At the GGA-PBEsol level, ReRhCoSi [F-43m] (using the MnRhCoSi cell parameters) shows a net moment of 0.29 μB per atom. According to Stillinger-Weber (force field), zinc(II) selenide [R3m] (under biaxial strain of -1% in the (0001) plane) has a lowest optical phonon at the zone centre (negative if imaginary) of 53.07 cm⁻¹. At the SevenNet-l3i5 (machine-learned potential) level, CoAl2 [Fm-3m] shows a longitudinal speed of sound in a polycrystal of 5.857 km/s, a transverse speed of sound in a polycrystal of 2.686 km/s and an elastic Debye temperature of 367.3 K. According to r²SCAN, L10 manganese aluminum (under biaxial strain of -0.8% in the (110) plane) has a lowest optical phonon at the zone centre (negative if imaginary) of 278.2 cm⁻¹. At the PET-MAD-S 1.6 (machine-learned potential) level, LuAlWO6 [P312] shows a bulk modulus of 169 GPa. At the r²SCAN level, 1T-vanadium disulfide (+1.2% [11-20] uniaxial strain) shows a density of states within about 0.2 eV of the Fermi level of 0.344 states/eV per atom, a mean Fermi velocity of 1.380 10⁵ m/s, a spin polarisation near the Fermi level of 79.59 % and a largest spin moment on one atom of 1.111 μB. According to r²SCAN+rVV10, V2Co3 [I4/mmm] has a density of states within about 0.2 eV of the Fermi level of 0.811 states/eV per atom, a spin polarisation near the Fermi level of -10.12 % and a largest spin moment on one atom of 1.642 μB. According to PET-OMat-S (machine-learned potential), CsPbCO3F [P-6m2] (+1% biaxial strain in the (0001) plane) has an energy relative to the unstrained cell of 0.963 meV/atom and a mean in-plane stress, positive in tension of 0.803 GPa.